DFT results

Crystal	Space group	Case	Functional	Calculated band-gap energy [eV]
Zn5STe4	I-4	-	HSE06	2.23
Pt3IrSi2	P-4m2	-	HSE06	0.00
tetragonal VIr2Rh	P4/mmm, #123	-2% biaxial strain in the (110) plane	HSE06	0.00
rhombohedral CsLi2P	R-3m, #166	on the lattice of CsLi2As	AM05	0.68